Simulation summary

In3PdZr12 (P4/mmm) | WC | density of states within about 0.4 eV of the Fermi level 1.049 states/eV per atom
Cu2Sb-type MnAlGe (P4/nmm), Fe substituting for Ge, 1 in 8 | HSE | density of states within about 0.4 eV of the Fermi level 0.276 states/eV per atom | spin polarisation near the Fermi level -13.76 % | net spin moment of the cell 27.55 μB | largest spin moment on one atom 3.507 μB
CuNb2Zn3 (P63/mmc), point defect Vac_Cu⁰, 36-atom cell | GGA-PBEsol | density of states within about 0.4 eV of the Fermi level 0.864 states/eV per atom
iron(II,III) oxide (I41/amd) | r²SCAN | density of states within about 0.4 eV of the Fermi level 0.478 states/eV per atom | spin polarisation near the Fermi level -99.90 % | largest spin moment on one atom 3.962 μB [experiment: Fe3O4 (Fd-3m): ordered moment 3.7 μB (powder, for Fe, 298 K, B (octahedral) site, room temperature uncertain)]